Q: What does r²SCAN+rVV10 give for KNa2CuO2 (space group I4/mmm)?
A: The density is 3.14 g/cm³, the energy above competing phases is 6 meV/atom and the cohesive energy is 3.42 eV/atom.

Task: estimate the r²SCAN+rVV10 result for ordered CuI0.5Cl0.5 (space group I-42d) (element: Cu).
Answer: field gradient Vzz at Cu -0.97 10²¹ V/m², asymmetry η of the gradient at Cu 0.23, quadrupole coupling of ⁶³Cu 5.18 MHz and quadrupole resonance frequency of ⁶³Cu 2.61 MHz